First-principles data

| Formula | Symmetry | System | Theory | Remark | Result |
|---|---|---|---|---|---|
| sulfur–hafnium neutral-atom pair in isolation | - | lowest electronic state found, head-on collision, by centre-of-mass energy | scalar-relativistic r²SCAN | not checked against measurements; lacks spin-orbit coupling, which matters here | internuclear separation at closest approach for E = 1 eV 1.656 angstrom; internuclear separation at closest approach for E = 3 eV 1.610 angstrom; internuclear separation at closest approach for E = 10 eV 1.494 angstrom; internuclear separation at closest approach for E = 30 eV 1.310 angstrom; internuclear separation at closest approach for E = 100 eV 1.044 angstrom; internuclear separation at closest approach for E = 300 eV 0.809 angstrom |
| antimony-doped 4H-SiC (P6_3mc) with [Sb_Si] = 7.6×10²⁰ cm⁻³ (1.56% of that sublattice) | - | periodic array of neutral dopants, site beside 4 C (hexagonal), at the undoped r2SCAN lattice, site symmetry 3m, no spin-orbit coupling | LAK on r²SCAN geometries | the same calculation in HSE06 missed its lab check; another form is close in energy, and other methods may prefer it | Fermi energy referenced to the VBM 3.241 eV; optical effective mass of electrons m*_opt 0.437 m0; bare plasma frequency ω_p 1.54 eV |
| β-Si3N4 | - | Re on the Si site (ReSi), net spin 0 μB at charge -1 and 1 μB at charge -2, in a metastable form at charge -1 | HSE | one charge is never the lowest (negative U); such barriers missed their lab check, and real ones can be far lower | Marcus barrier for conduction-band electron capture by the -1 charge state 1.55 eV; Marcus-theory energy barrier to hole capture, initial charge -2 0.92 eV |
| clean MnO(100) | - | reaction Mn* + 2 Hacac(g) → Mn vacancy holding 2 H + Mn(acac)2(g) at a top Mn atom (originally bonded to 5 O), 1.35 nm² cell | ωB97M-V//r²SCAN+rVV10 | r2SCAN+rVV10 missed its lab check on which materials etch | overall reaction energy per atom removed 0.11 eV |
| loss of one H atom from adsorbed Si2H6 to the Mo(110) surface, leaving SiH3SiH2* and H*, at a (CH3)3CN precoverage of 2.9 per nm² | - | 1.75 nm² cell | RPBE//rev-vdW-DF2 | not checked against measurements; it may split as it lands; an adsorbed state may be short-lived | ΔE_r (each adsorbed species calculated separately) -1.80 eV |
| electron-induced cleavage of a free (CH2SiH3)2 molecule into neutral SiH3CH2CH2, the SiH3⁺ fragment ion and 2 outgoing electrons | - | parent molecule: 1,4-disilabutane | PBE0-D3(BJ)//ωB97X-D3(BJ) | not checked against measurements | thermodynamic threshold energy at 0 K 11.57 eV |
| clean Si(111)-2×2 with adatoms | - | gain peak (mostly the symmetric Si-H stretch of SiH2 bonded to two Si) in the infrared difference spectrum (after less before, reacting groups only, field normal to the surface, 20 cm-1 line width) of the step Si2H6(g) → Si2H5* + H* (at an adatom and the nearest rest atom (bare Si and bare Si)), 1.5 nm² cell | r²SCAN+rVV10 | not checked against measurements; this method's intensities are noisy on Si and Ge, and weak ones by twofold or more; the product may have lower forms | IR intensity increase ΔI per cell, as one line of the same peak height 2.7 km/mol |
| AlCl3 adsorbed on α-quartz SiO2(0001) with 9.7 geminal silanols per nm² | - | coverage 0.70 per nm², intact | rev-vdW-DF2//r²SCAN+rVV10 | the same calculation in r2SCAN+rVV10 missed its lab check | binding energy relative to ½ Al2Cl6 (negative = more stable than ½ Al2Cl6) -0.81 eV |
| gas-phase dipolar dissociation e⁻ + CoF(CO)2 → CoF(CO)⁻ + CO⁺ + e⁻ | - | - | B2GP-PLYP-D3(BJ)//ωB97X-D3(BJ) | not checked against measurements; spin-contaminated | thermodynamic threshold energy at 0 K 13.77 eV |
| dissociation of GaHF2 into GaF2 and H in the gas phase | - | - | PBE0-D3(BJ)//ωB97X-D3(BJ) | not checked against measurements | D_0 3.25 eV |
| Ru(0001) with a quarter monolayer of atomic oxygen adsorbed at hcp hollows in a (2×2) arrangement | - | C atom (bonded to H and 2 C; one of 3 alike) of intact adsorbed MgCp2, coverage 0.99 per nm² | r²SCAN ΔSCF on r²SCAN+rVV10 geometries | not checked against measurements; partly dissociated, with a bond stretched by over 18% | core-level C 1s binding-energy shift (relative to C bonded to H, 2 C and Mg in gaseous MgCp2, after adding the adsorbate-free surface's work function) -1.07 eV; initial-state part of the C 1s shift (relative to C bonded to H, 2 C and Mg in gaseous MgCp2, after adding the adsorbate-free surface's work function) 1.08 eV; final-state (screening) part of the C 1s shift (relative to C bonded to H, 2 C and Mg in gaseous MgCp2, after adding the adsorbate-free surface's work function) -2.15 eV |
| Ni5Al3 | Cmmm, orthorhombic | (011) top surface, current along [100], single crystal with fully diffuse surfaces, with the a axis shorter than b | r²SCAN + a Boltzmann size-effect model | not checked against measurements; its bulk resistivity comes from a calculation that missed its lab check | line resistivity at 295 K (5 nm CD, aspect ratio 1) 33.9 micro-ohm cm; line resistivity at 295 K (10 nm CD, aspect ratio 1) 22.3 micro-ohm cm; line resistivity at 295 K (20 nm CD, aspect ratio 1) 16.3 micro-ohm cm |
| MoF6 adsorbed on the hydroxylated α-Al2O3 (0001) surface (15.3 bridging OH nm⁻²) | - | coverage 0.73 per nm², intact | r²SCAN+rVV10 | a bond of the surface opens | shortest bond length between an Mo atom of the adsorbate and an O atom of the surface 1.95 angstrom; shortest H···F hydrogen-bond distance (surface O-H donor) 1.77 angstrom; maximum change in Mo–F bond length upon adsorption 0.100 angstrom |
| third saddle point along the reaction path for Sc–O bond rupture by H3PO4 in water-solvated Sc(OH)F(H2O)-OSc(OH)2(H2O) (cluster model for Sc2O3) | - | 3 further explicit waters, etchant at 1 mol/L, a path on which the metal first binds the new group; at this point: Sc-O breaks | ωB97M-V/SMD//B3LYP-D4 | - | WBI of the Sc–O bond to the leaving group 0.06; charge of the central Sc in Knizia's intrinsic atomic orbital scheme 1.43 e; leaving-oxygen IAO charge -0.70 e |
| O-O dimer formed by self-trapped holes (peroxide, defect charge +2) in a-In2O3 | - | on atoms within a few Å of an O site at the top of the valence band, originally bonded to In at 2.09 Å, In at 2.15 Å, In at 2.25 Å, Fermi level at the conduction band minimum, against the perfect film | HSE | a learned potential made the glass; not checked against measurements, and a related check on crystals missed; one site in one model | defect formation energy E^f[X^q] for q = +2 2.08 eV |
| a (100) superlattice of rutile TiO2 and GeO2 | - | 3 and 3 cation planes in turn, stress-free | DFT-LDA | not checked against measurements | E_form from 0.5 rutile-type TiO2 + 0.5 rutile-type GeO2 5.3 meV per formula unit |
| amorphous InGaZnO4 (cooled at 3 K/ps) | - | O atom (neighbours Ga at 1.84 Å (which has 4 O), Ga at 1.85 Å (4 O), Zn at 2.06 Å (5 O); H at 2.27 Å; 2.27 Å from the defect) at an O vacancy holding one H (charge -1; as H on metal; the missing O was bonded to 3 In; nearest metals In at 1.9 Å, In at 1.9 Å, In at 2.0 Å, Zn at 2.9 Å and Ga at 3.5 Å) | LAK ΔSCF on r²SCAN geometries | not checked against measurements; a learned potential made the glass; metals trap two of the electrons, and in HSE06 such forms are almost never as stable as charge +1; includes a lasting rearrangement of the glass; without the cell's charged background, about 0.2 eV higher per unit of positive charge | core-electron binding energy shift ΔCEBE of O 1s from the O mean in the defect-free film -0.10 eV |
| 4H-SiC | P63mc | Au on Si's site, 4H polytype, hexagonal (h) Si site, neutral, 3 unpaired electrons, 1e20 defects/cm³ | PBEsol (partly with r²SCAN force constants) + T-matrix and Boltzmann transport | the same calculation in r2SCAN missed its lab check; leaves out scattering by the defect's spin or reorientation; from a small supercell, whose images affect the defect strongly | average phonon-defect relaxation rate 1/τ at 2 THz, force-constant change only 0.14 ns⁻¹; average phonon-defect relaxation rate 1/τ at 3 THz, force-constant change only 0.80 ns⁻¹; average phonon-defect relaxation rate 1/τ at 4 THz, force-constant change only 3.2 ns⁻¹; average phonon-defect relaxation rate 1/τ at 6 THz, force-constant change only 64 ns⁻¹; average phonon-defect relaxation rate 1/τ at 8 THz, force-constant change only 120 ns⁻¹; average phonon-defect relaxation rate 1/τ at 12 THz, force-constant change only 85 ns⁻¹ |
| H solute at the fcc Ir Σ5 (001) twist grain boundary | - | one solute atom per 0.74 nm² | r²SCAN | not checked against measurements | FS segregation energy with the solute in its most stable site on either fracture surface, interstitial site in bulk Ir as zero (negative = bound) -1.82 eV |
| the aqueous cleavage of the Si-O bond of Si(OH)3-OSiH3 (a cluster model of SiO2) by F⁻ | - | 4 further explicit waters, etchant at 1 mol/L, associative path | ωB97M-V/C-PCM//B3LYP-D4 | this method missed its lab check | Gibbs free energy barrier at 25 °C (largest rise from the reactants or any preceding minimum) 51.7 kJ/mol; log10(k_Eyring/s⁻¹) per bond at 25 °C with 1 mol/L etchant 3.7 |
| CH3CHCH2 on Si-terminated Mo3Si(110) | - | - | r²SCAN+rVV10//rev-vdW-DF2 | the same calculation in rev-vdW-DF2 missed its lab check on binding energies | harmonic ΔG_ads at 200 °C, 10 Pa 0.50 eV; harmonic ΔG_ads at 300 °C, 10 Pa 0.77 eV; harmonic ΔG_ads at 400 °C, 10 Pa 1.03 eV |
| carbon–osmium neutral-atom pair in isolation | - | lowest electronic state found, positive if the Os end is positive | scalar-relativistic r²SCAN | - | dipole moment μ at an interatomic distance of 1.1 Å 0.21 D; dipole moment μ at an interatomic distance of 1.2 Å 0.93 D; dipole moment μ at an interatomic distance of 1.3 Å 1.57 D; dipole moment μ at an interatomic distance of 1.4 Å 2.09 D; dipole moment μ at an interatomic distance of 1.5 Å 2.50 D |
| an isolated pair of neutral Cr and Y atoms | - | lowest electronic state found, relative to the separate atoms | scalar-relativistic PBE0 | not checked against measurements | interaction potential at an internuclear distance of 0.6 Å 885.7 eV; interaction potential at an internuclear distance of 0.7 Å 522.6 eV; interaction potential at an internuclear distance of 0.8 Å 304.9 eV; interaction potential at an internuclear distance of 0.9 Å 180.4 eV; interaction potential at an internuclear distance of 1 Å 110.7 eV; interaction potential at an internuclear distance of 1.1 Å 67.89 eV |
| non-crystalline In–Ga–Zn oxide with [In]:[Ga]:[Zn] = 4:2:3 | - | Zn atom (bonded to 5 O at 2.00 to 2.17 Å), defect-free, quenched sample 3 | r²SCAN | such values missed their lab check; a learned potential made the glass | nuclear quadrupole coupling constant C_Q of ⁶⁷Zn 13.5 MHz; quadrupole asymmetry parameter η 0.23 |